InBP2 in P-4m2 was studied in SevenNet-0 (machine-learned potential) (remark: without LO-TO splitting), where its top optical phonon equals 606 cm⁻¹.